DFT results

Formula, Space group, Functional, Cohesive energy E_coh from diffusion quantum Monte Carlo [eV/atom]
tetragonal BeLiAsO4, I-4, diffusion Monte Carlo on cohesion (with LDA's fixed nodes), 4.95